DFT results

| Compound | Case | Theory | Remark | ²⁹Si a_iso [MHz] | Axial component b of the ²⁹Si hyperfine tensor (A∥ = a + 2b) [MHz] |
|---|---|---|---|---|---|
| Si (silicon) | Cd on a lattice site, charge -1, spin 1/2, about Cs symmetry, nucleus: Si with 4 Si at 2.34 to 2.36 Å, 6.12 Å from the atom with the most spin | r²SCAN on HSE06 geometries | sensitive to the k-mesh; the isotropic part lacks core polarization | -10.0 | -2.96 |